Simulation summary

We ran r2SCAN+U on PdV2O6 in C2/c and found that its lattice thermal conductivity along the a axis at room temperature from the Boltzmann transport equation with r2SCAN+U is 4.37 W/m·K, its lattice contribution to the thermal conductivity along b at room temperature (Peierls–Boltzmann equation, r2SCAN with a Hubbard U correction) is 2.79 W/m·K, its c-axis lattice thermal conductivity at room temperature from the Boltzmann transport equation with r2SCAN+U is 4.13 W/m·K, its phonon thermal conductivity κ_ph in the direction where it is highest, from the Boltzmann equation with r2SCAN+U at room temperature is 5.05 W/m·K, its Λ_50 (r2SCAN+U phonon BTE, 300 K) is 8.1 nm and its directionally averaged isotopically pure lattice thermal conductivity κ_lat at room temperature from the Boltzmann transport equation with r²SCAN+U is 3.70 W/m·K.
When BiScS3 in #161 is calculated with r2SCAN+rVV10, the theoretical density is 4.91 g/cm³, the energy relative to competing phases is 41 meV atom⁻¹ and the cohesive energy is 4.49 eV per atom.
When Ca2LaRuO6 in #7 is calculated with HSE06, the calculated direct gap E_g^dir is 2.84 eV.
When NdIr2Si2 in #129 is calculated with r2SCAN (remark: 4f moments left out), the net spin moment is 0.0 Bohr magnetons per atom.